Relaxed structures from a DFT study of the reaction N-H* + BEt3 → N-BEt2* + C2H6 (first ligand exchange) on β-Si3N4(0001) with 6.0 NH2 and 6.0 NH per nm²

They can include metastable forms, forms that only their symmetry keeps from distorting, and reference structures, such as a clean host or a free molecule. Many lattices were held, and may come from another functional. Learned potentials proposed many of the starting structures, and made any amorphous part.

A slab (1 B, 4 C, 54 H, 69 N and 45 Si atoms), relaxed in r2SCAN+rVV10 with the first 60 atoms held:
173
Lattice="13.1581 0 0 -6.5791 11.3953 0 0 0 27.5" pbc="T T F"
H 10.907 0.976 6
H 6.859 1.361 6
H 1.971 1.461 6
H 4.328 4.775 6
H 0.28 5.159 6
H 8.55 5.26 6
H -2.251 8.573 6
H 6.859 8.958 6
H 1.971 9.058 6
H 4.546 1.866 6.36
H -0.657 2.727 6.36
H 9.269 3.005 6.359
H -2.033 5.664 6.36
H 5.922 6.525 6.36
H 2.689 6.803 6.359
H 4.546 9.463 6.36
H -0.657 10.323 6.36
H -3.89 10.602 6.359
N 8.772 0 7.197
Si 10.487 0.212 7.197
Si 7.731 1.379 7.197
Si 1.52 2.207 7.197
N -0.203 2.392 7.197
N 4.609 2.426 7.197
N 8.752 2.779 7.197
N 2.193 3.798 7.197
Si 3.908 4.011 7.197
Si 1.152 5.177 7.197
Si 8.099 6.006 7.197
N -1.97 6.225 7.197
N 6.376 6.191 7.197
N 2.173 6.577 7.197
N -4.386 7.597 7.197
Si -2.672 7.809 7.197
Si 7.731 8.975 7.197
Si 1.52 9.804 7.197
N -0.203 9.989 7.197
N 4.609 10.023 7.197
N -4.406 10.375 7.197
N 4.386 0 8.649
N 10.985 1.02 8.649
N 1.97 1.372 8.649
N 6.783 1.406 8.649
Si 5.059 1.591 8.649
Si -1.152 2.42 8.649
Si 9.251 3.586 8.649
N -2.193 3.799 8.649
N 4.406 4.818 8.649
N 0.203 5.205 8.649
N 8.549 5.171 8.649
Si -1.52 5.389 8.649
Si 5.427 6.218 8.649
Si 2.672 7.384 8.649
N 4.386 7.597 8.649
N -2.173 8.617 8.649
N 1.97 8.969 8.649
N 6.782 9.003 8.649
Si 5.059 9.188 8.649
Si -1.152 10.017 8.649
Si -3.908 11.183 8.649
Si 10.493 0.2 10.102
Si 7.739 1.39 10.102
Si 1.505 2.208 10.102
N -0.219 2.392 10.094
N 4.616 2.413 10.093
N 8.761 2.791 10.094
N 2.193 3.799 10.132
Si 3.914 3.998 10.1
Si 1.159 5.189 10.101
Si 8.086 6.007 10.101
N -1.962 6.212 10.094
N 6.362 6.19 10.093
N 2.181 6.591 10.091
N -4.385 7.597 10.132
Si -2.664 7.798 10.102
Si 7.739 8.987 10.101
Si 1.505 9.801 10.106
N -0.219 9.988 10.094
N 4.616 10.009 10.095
N -4.4 10.389 10.093
N 2.193 11.393 10.134
Si 2.672 7.399 11.549
N 4.382 0.002 11.64
N 10.993 0.999 11.557
N 1.948 1.375 11.555
N 6.795 1.425 11.554
Si 5.075 1.587 11.553
Si -1.163 2.408 11.556
Si 9.246 3.601 11.556
N -2.193 3.798 11.645
N 4.416 4.797 11.555
N 0.215 5.222 11.555
N 8.531 5.174 11.555
Si -1.506 5.385 11.555
Si 5.42 6.204 11.554
N 4.389 7.596 11.644
N -2.167 8.6 11.556
N 1.942 8.968 11.57
N 6.796 9.018 11.556
Si 5.077 9.183 11.553
Si -1.168 10.009 11.553
Si -3.914 11.199 11.554
N -0.156 2.428 12.936
N 4.56 2.446 12.936
N 8.756 2.726 12.937
N -2.021 6.249 12.935
N 6.424 6.222 12.936
N 2.21 6.493 12.925
N -0.168 10.041 12.934
N 4.553 10.046 12.934
N -4.402 10.322 12.937
Si 10.475 0.229 13.022
Si 7.719 1.369 13.021
Si 1.537 2.205 13.019
Si 3.9 4.018 13.015
Si 1.147 5.151 13.014
Si 8.119 6.007 13.019
Si -2.68 7.824 13.02
Si 7.726 8.961 13.019
Si 1.521 9.825 13.028
N 8.771 0.006 13.177
N 2.196 3.792 13.18
N -4.385 7.598 13.183
H 4.137 1.812 13.616
H 9.513 2.678 13.621
H -0.493 3.109 13.618
H -2.438 5.616 13.619
H 3.002 6.38 13.565
H 6.084 6.902 13.617
H 4.21 9.41 13.648
H -3.643 10.275 13.618
H -0.513 10.718 13.616
H 1.853 7.889 14.155
N 10.932 1.127 14.421
N 6.713 1.303 14.42
N 2.099 1.373 14.424
N 4.34 4.931 14.415
N 0.147 5.106 14.42
N 8.678 5.175 14.424
N -2.23 8.724 14.425
N 1.931 8.875 14.421
N 6.722 8.898 14.428
H 11.911 1.355 14.524
H 6.039 2.045 14.547
H 5.32 5.144 14.545
H -0.521 5.859 14.528
H -1.247 8.928 14.548
H 1.792 0.419 14.558
H 8.372 4.22 14.559
H 6.094 9.676 14.582
H 10.526 0.808 15.291
H 7.178 1.064 15.286
H 2.037 1.908 15.281
H 3.909 4.624 15.278
H 0.653 4.944 15.281
H 8.624 5.708 15.282
H -2.646 8.391 15.285
H 7.222 8.663 15.276
H 2.196 11.281 15.726
B 2.171 9.062 15.797
H 2.475 6.879 16.062
C 2.203 10.49 16.482
C 2.345 7.763 16.701
H 0.055 10.569 16.877
H 3.125 10.614 17.067
H 1.401 7.595 17.243
H 4.45 8.001 17.215
C 0.999 10.67 17.424
C 3.49 7.834 17.717
H 7.576 0.258 17.906
H 0.997 9.917 18.217
H 3.582 6.914 18.302
H 3.348 8.657 18.425
